{"compound": "reaction WOCl4(g) + SiH4(g) → WO(SiH3)Cl3(g) + HCl(g)", "method": "ωB97X-D3(BJ)", "reacting W-Cl bond length in reactant 1 [angstrom]": 2.28, "MBO of the reacting W–Cl bond in reactant 1": 1.10, "Hirshfeld charge of W in the first reactant [e]": 0.69, "d(H–Si) of the reacting bond in the second reactant [angstrom]": 1.48, "H-Si Mayer BO (reacting bond, reactant 2)": 0.96}